monoclinic ScNiLa2O6 (10-1) surface (P2_1/c), outermost layer O, subsurface O and O, from the bulk band edges / r²SCAN+U / ionisation energy: 5.60 eV
tetragonal AlCu2BS4 (101) surface (I-4), outermost layer Cu, subsurface S, from the bulk band edges / r2SCAN / ionisation energy: 5.36 eV
ZrNb3O6 (R-3), (21-34) surface, ending in ZrNb3O6 over ZrNb3O6, from the bulk band edges / r2SCAN / ionisation energy: 4.01 eV
monoclinic In2Ba3P4 (001) surface (C2/c), outermost layer half a plane of Ba, subsurface In, from the bulk band edges / HSE06 / ionisation energy: 3.66 eV
marcasite-type iron diselenide (010) surface, outermost layer Se, subsurface Fe, from the bulk band edges / r2SCAN / ionisation energy: 5.02 eV
monoclinic Ba2GeAs2 (010) surface (P2_1/c), outermost layer Ba, subsurface Ba and 2 As, from the bulk band edges / HSE06 / ionisation energy: 2.78 eV
cubic stannous tungstate (201) surface, outermost layer O, subsurface O, Sn (out of SnO), O (out of SnO) and SnW, from the bulk band edges / r2SCAN / ionisation energy: 6.83 eV
ZrPtSn (F-43m), (100) surface, ending in ZrSn over Pt, from the bulk band edges / r2SCAN / ionisation energy: 4.41 eV
tetragonal ZrP2S8 (101) surface (P-4n2), outermost layer half a plane of S, subsurface P, from the bulk band edges / HSE06 / ionisation energy: 6.63 eV
layered perovskite Ti3La2Li2O10 (103) surface, outermost layer half a plane of TiO, subsurface O, from the bulk band edges / r2SCAN / ionisation energy: 6.11 eV
9R-barium ruthenate (10-14) surface, outermost layer half a plane of O, subsurface Ru, from the bulk band edges / r2SCAN / ionisation energy: 4.47 eV
orthorhombic LiB13C2 (010) surface (Imma), outermost layer half a plane of LiB, subsurface B, from the bulk band edges / r2SCAN / ionisation energy: 5.14 eV
α-gallium germanium telluride (0001) surface, outermost layer Te, subsurface Ga, from the bulk band edges / HSE06 / ionisation energy: 4.70 eV
monoclinic PdS2O8 (110) surface (C2/m), outermost layer O, subsurface O and S, from the bulk band edges / HSE06 / ionisation energy: 9.83 eV
rhombohedral HfPdF6 (0001) surface (R-3), outermost layer half a plane of Pd, subsurface 3 F, from the bulk band edges / r2SCAN / ionisation energy: 8.30 eV
γ-gadolinium trihydride (10-11) surface, outermost layer 2 H, subsurface H and Gd, from the bulk band edges / r2SCAN / ionisation energy: 4.27 eV
rhombohedral Sc7BCl12 (11-20) surface (R3), outermost layer Cl, subsurface Cl and Cl, from the bulk band edges / HSE06 / ionisation energy: 4.38 eV
monoclinic CoCa2TeO6 (010) surface (P2_1/c), outermost layer O, subsurface O, from the bulk band edges / HSE06 / ionisation energy: 7.24 eV
monoclinic NbCaF6 (100) surface (C2/m), outermost layer F, subsurface CaNbF4, from the bulk band edges / HSE06 / ionisation energy: 5.69 eV
triclinic C9H11Cd2NO13 (010) surface (P-1), outermost layer half a plane of H2O2, subsurface H, from the bulk band edges / r²SCAN+rVV10 / ionisation energy: 7.37 eV
rhombohedral MnCaSr3O6 (10-11) surface (R-3c), outermost layer O, subsurface SrCa, from the bulk band edges / HSE06 / ionisation energy: 4.62 eV
monoclinic Fe2Na4O5 (001) surface (P2_1/c), outermost layer 2 Na, subsurface 2 O, from the bulk band edges / r²SCAN+U / ionisation energy: 3.98 eV
orthorhombic InScZnS4 (001) surface (Imma), outermost layer half a plane of Zn, subsurface In2S4, from the bulk band edges / r2SCAN / ionisation energy: 6.58 eV
tetragonal In2SrBa2O6 (001) surface (I4/mmm), outermost layer O, subsurface Ba, from the bulk band edges / r2SCAN / ionisation energy: 4.17 eV
monoclinic barium metavanadate (010) surface (C2/m), outermost layer BaV2O6, subsurface BaV2O6, from the bulk band edges / HSE06 / ionisation energy: 7.76 eV
orthorhombic PdK2P2 (110) surface (Cmcm), outermost layer K, subsurface P, from the bulk band edges / r²SCAN+rVV10 / ionisation energy: 1.82 eV
tetragonal In2BiTe4 (100) surface (P4/nnc), outermost layer Te, subsurface Te and BiIn2, from the bulk band edges / HSE06 / ionisation energy: 5.88 eV
grossite CA2 (001) surface, outermost layer 2 O, subsurface O, from the bulk band edges / r2SCAN / ionisation energy: 8.00 eV
tetragonal MnMg4Te4Se (210) surface (I-4), outermost layer Mg, subsurface Mg2MnTe4Se, from the bulk band edges / r²SCAN+rVV10 / ionisation energy: 5.97 eV
tetragonal AlGa2Sb3 (116) surface (I-4m2), outermost layer AlGa2Sb3, subsurface AlGa2Sb3, from the bulk band edges / r²SCAN+rVV10 / ionisation energy: 4.79 eV
cubic Bi2Mg6PN (110) surface (Fm-3m), outermost layer 2 Mg, subsurface Mg2Bi2PN, from the bulk band edges / HSE06 / ionisation energy: 3.98 eV
BaP4Te2 (Pnma), (101) surface, ending in half a plane of Te over Ba, from the bulk band edges / HSE06 / ionisation energy: 4.72 eV